First-principles data

Crystal  Space group  Theory  Result
Nb-Zn-Al compound NbZnAl  Amm2  r2SCAN  electrons per atom (filled shells, Nb 4d) 4.6; band centre from the Fermi level (filled shells, Nb 4d) -1.75 eV; electrons per atom (filled shells, Zn 3d) 9.9; band centre from the Fermi level (filled shells, Zn 3d) -7.64 eV; electrons per atom (filled shells, Al 3p) 2.6; band centre from the Fermi level (filled shells, Al 3p) -3.67 eV
Zr6CN5  C2/m  r2SCAN  permittivity at 633 nm (ε1) -11; permittivity at 633 nm (ε2) 1.8